α-cristobalite SiO2(101) with a single-silanol density of 4.9 nm⁻², band of the bend of OH bonded to Si (mixed with the Si-O stretch of OH bonded to Si; motion of the slab's own bonds; 6 modes per cell) at the reacting site after the step O-SiMe3* + WF6 → O-WF5* + SiMe3F (earlier: SiMe3(NMe2) binds at O-H and loses NMe2 as HNMe2), in-plane cell area of 1.6 nm² by r2SCAN+rVV10 (remark: not checked against measurements; the product may have lower forms) → absolute IR intensity A per cell (E-field perpendicular to the surface) 370 km/mol